Calculated properties

a-InGaZnO4 model prepared by cooling at 270 K/ps, O atom (bonded to 1 In, 2 Ga and 1 Zn; 3.51 Å from the defect) at interstitial H (charge +1; as a hydroxyl; nearest metals Zn at 2.4 Å, Zn at 2.5 Å, Zn at 2.6 Å, Ga at 2.6 Å and In at 2.6 Å)
functional: r²SCAN
remark: such values missed their lab check; a learned potential made the glass
¹⁷O QCC (C_Q): 2.06 MHz
EFG asymmetry parameter η: 0.53